DFT results

formula  symmetry  method  result
ZrGeF6  P2/c, monoclinic  r2SCAN+rVV10  bulk modulus 44 GPa
Co30Tm6P19  P-6, hexagonal  r2SCAN  formation energy -0.79 eV/atom
ZnCu2Mg  P4/mmm, tetragonal  r2SCAN  resistivity times mean free path along worst axis 8.80 ×10⁻¹⁶ Ω m²
CdMgBaCl6  P-31c, trigonal  r2SCAN+rVV10  quadrupole coupling size (Mg) 0.346 MHz; highest NQR line (Mg) 0.104 MHz; field gradient Vzz (Cd) 0.68 ×10²¹ V/m²; field gradient's asymmetry (Cd) 0.00; field gradient Vzz (Cl) -6.17 ×10²¹ V/m²; field gradient's asymmetry (Cl) 0.42
LiAlSeS  Cc  r2SCAN  electron density of states mass 0.42 m_e; effective density of conduction states at 300 K 6.9e+18 per cm³; distance to the next conduction band 0.51 eV; hole mass 1.9 m_e; hole density of states mass 4.3 m_e; effective density of valence states at 300 K 2.2e+20 per cm³
GeSeS  P21/c  r2SCAN+rVV10  volume 25.7 Å³/atom
superhydrous phase B (Mg10Si3O18H4)  Pnnm, orthorhombic  r2SCAN  hole mass (along c) 4.8 m_e; hole mass (along b) 5.3 m_e; hole mass (along a) 8.2 m_e
GaRhFeMn  P-4m2, tetragonal  r2SCAN  plasma frequency 2.92 eV; rms Fermi velocity 2.67 ×10⁵ m/s; resistivity times mean free path 21.7 ×10⁻¹⁶ Ω m²; lowest plasma frequency 2.61 eV; highest plasma frequency 3.06 eV; resistivity times mean free path along best axis 18.8 ×10⁻¹⁶ Ω m²
YRbCs2F6  Fm-3m, cubic  r2SCAN  hydrostatic bulk modulus 32.3 GPa
Y4HfIn5  P4/mmm  r2SCAN  formation energy -0.49 eV/atom
Ca2AgGa  Amm2  r2SCAN  mean Bader basin volume (Ca) 16.3 Å³; mean Bader basin volume (Ag) 36.7 Å³; mean Bader basin volume (Ga) 36.3 Å³
Pt3Ni  Pmm2, orthorhombic  r2SCAN  absorption of a small sphere in water (400 to 700 nm) 14 μm²/μm³; absorption of a small sphere in water (700 to 1350 nm) 2.7 μm²/μm³
PtSc4GeO  Cmcm, orthorhombic  r2SCAN  states at Fermi level with spin-orbit coupling 0.35 per eV per atom
W2CuGdO8  P-1, triclinic  r2SCAN  elastic constant (C45) 2.0 GPa; elastic constant (C46) 1.2 GPa; elastic constant (C56) -9.3 GPa
Al2Au4La3  C2/m, monoclinic  r2SCAN  absorption of a small sphere in water (400 to 700 nm) 25 μm²/μm³; absorption of a small sphere in water (700 to 1350 nm) 5.4 μm²/μm³
FeBiO4  I41md, tetragonal  r2SCAN+U  hole mass (in the ab plane) 1.4 m_e; hole mass (along c) 3.4 m_e
AuMnSrP  P4/nmm, tetragonal  r2SCAN  shear modulus 30.6 GPa; Young's modulus 78.1 GPa; Poisson ratio 0.28; density 7.10 g/cm³; hydrostatic bulk modulus 57.4 GPa; universal anisotropy index 0.37
PdBa2Ge6  P-3m1, trigonal  r2SCAN  quadrupole coupling size (Pd) 148 MHz; highest NQR line (Pd) 44.5 MHz; field gradient Vzz (Ge) -8.36 ×10²¹ V/m²; field gradient's asymmetry (Ge) 0.35; quadrupole coupling size (Ge) 39.6 MHz; highest NQR line (Ge) 6.54 MHz
AuGeAs2  I-42d, tetragonal  r2SCAN  nearest neighbours (Ge–As) 2.47 Å; nearest neighbours (Au–As) 2.51 Å
AlTi2VO6  P1  r2SCAN+U shifted to the HSE06 gap  theoretical onset above band gap 0.06 eV; onset of direct absorption at 10 per μm 1.81 eV; direct absorption at 589 nm 16 per μm; efficiency of an ideal solar cell 0.5 μm thick by direct absorption 28.3 %
Ga3Pt12Fe  P4/mmm, tetragonal  r2SCAN  electrons per atom (filled shells, Ga 4p) 2.1; band centre from the Fermi level (filled shells, Ga 4p) -4.99 eV
Sc3InS  Pm-3m  r2SCAN  electrons per atom (filled shells, S 3p) 4.5; band centre from the Fermi level (filled shells, S 3p) -6.07 eV
ScTaAl4  F-43m  r2SCAN  states at the Fermi level 0.10 per eV per atom
Co2Sr2CP2  C2/m, monoclinic  r2SCAN  volume 17.4 Å³/atom
La2Ir2Ga3  C2/m  r2SCAN  bulk modulus 107 GPa
Ti3FePd12  P4/mmm  r2SCAN  log moment slope with log volume 0.14; hydrostatic bulk modulus 193 GPa
Pd4Zr3Hf  Pm, monoclinic  r2SCAN  states at Fermi level with spin-orbit coupling 0.74 per eV per atom
ZnCaSrSbAs  Cmc21, orthorhombic  HSE06  theoretical band gap 0.94 eV
Li3Bi7S12  C2/m  r2SCAN  electrons per atom (filled shells, Bi 6s) 1.9; band centre from the valence band top (filled shells, Bi 6s) -9.94 eV; electrons per atom (filled shells, Bi 6p) 2.2; electrons per atom (filled shells, S 3p) 4.8; band centre from the valence band top (filled shells, S 3p) -2.14 eV
PuSr2KO5  Immm, orthorhombic  r2SCAN+U  sizes of spin moments (with spin-orbit coupling, Pu) 2.57 μB
Cu2LaSb2O4Te2  I4/mmm, tetragonal  r2SCAN+rVV10  wavelength (dip in reflectance) 560 nm; reflectance (dip in reflectance) 23 %
PaLaLi2Te4  P2/m, monoclinic  r2SCAN+rVV10  nearest neighbours (Li–Te) 3.02 Å; nearest neighbours (Pa–Te) 3.13 Å; nearest neighbours (La–Te) 3.20 Å